{"formula": "amorphous InGaZnO₄ with a low mass density of 4.75 g cm⁻³", "case": "O atom (bonded to 2 In and 2 Zn; 2.77 Å from the defect) at an O vacancy holding one H (charge -1; as H on metal; the missing O was bonded to 2 In, 1 Ga and 1 Zn; nearest metals Zn at 2.1 Å, Ga at 2.2 Å, In at 2.6 Å, Ga at 3.2 Å and In at 3.2 Å)", "xc": "DFT-r2SCAN", "remark": "not checked against measurements; a learned potential made the glass; it may ionize in a larger cell; metals trap two of the electrons, and in HSE06 such forms are almost never as stable as charge +1; includes a lasting rearrangement of the glass; without the cell's charged background, about 0.2 eV higher per unit of positive charge; with the core hole its sign may differ", "ΔE_B(O 1s, initial state) with respect to the pristine-film O average [eV]": -0.33, "initial-state contribution to the O 1s binding energy shift, referenced to the same atom with no defect present [eV]": 0.18}